{"formula": "Al2NiRu4W", "sg": "R-3m, No. 166", "case": "+2.4% biaxial strain in the (10-10) plane, other dimensions held", "xc": "HSEsol", "density of states within about 0.2 eV of the Fermi level [states/eV per atom]": 0.477}
{"formula": "AlAu2InS4", "sg": "P222_1, No. 17", "case": "on the lattice of Au2ScInS4", "xc": "DFT (PBEsol)", "mean distance to the nearest neighbour [Å]": 2.370, "mean distance from the Al site to its 4 nearest neighbours [Å]": 2.305}
{"formula": "Ge5Ni4V2", "sg": "Ibam, No. 72", "xc": "r2SCAN meta-GGA", "volume [Å³/atom]": 14}
{"formula": "BaPbSr", "sg": "P4/nmm, No. 129", "xc": "N12", "remark": "without LO-TO splitting", "top optical phonon [cm-1]": 128}
{"formula": "NiAl2", "sg": "C2/m", "case": "-0.75% biaxial strain in the (100) plane", "xc": "r2SCAN meta-GGA", "volume [Å³/atom]": 13}
{"formula": "stannite-type Cu2GeTe4Zn", "case": "+1% biaxial strain in the (110) plane", "xc": "r2SCAN meta-GGA", "strain normal to the (110) plane [%]": -0.702}
{"formula": "Ge3Ru4V", "sg": "I4/mmm, No. 139", "xc": "DFT (PBEsol)", "remark": "doubtful", "spin polarisation near the Fermi level [%]": 72.97}
{"formula": "Cd6S2SeTe3", "sg": "P3m1, No. 156", "case": "-0.8% biaxial strain in the (10-10) plane", "xc": "HSE06 hybrid DFT", "lattice constant c [Å]": 21.60, "density [g/cm³]": 5.436, "mean distance to the nearest neighbour [Å]": 2.656, "shortest distance from Te to its first shell of neighbours [Å]": 2.778, "longest distance from Te to its first shell of neighbours [Å]": 2.824, "strain normal to the (10-10) plane [%]": 0.788}
{"formula": "Mg8RhU2", "sg": "P4/mmm, No. 123", "xc": "r2SCAN meta-GGA", "calculated band gap [eV]": 0.0}
{"formula": "half-Heusler GePtTi", "case": "-1.2% biaxial strain in the (110) plane", "xc": "HSE06 hybrid DFT", "calculated smallest direct gap [eV]": 2.526, "hole mass (harmonic mean over directions) [m_e]": 0.657, "energy relative to the unstrained cell [meV/atom]": 4.935, "mean in-plane stress, positive in tension [GPa]": -3.875}
{"formula": "1T-titanium diselenide", "sg": "P-3m1, No. 164", "case": "at 0.5 GPa", "xc": "LDA+SOC", "density of states within about 0.2 eV of the Fermi level [states/eV per atom]": 0.343, "mean Fermi velocity [10⁵ m/s]": 3.633}
{"formula": "Al4AsB2N4P", "sg": "Cm, No. 8", "xc": "PET-OMat-S (machine-learned potential)", "volume [Å³/atom]": 12}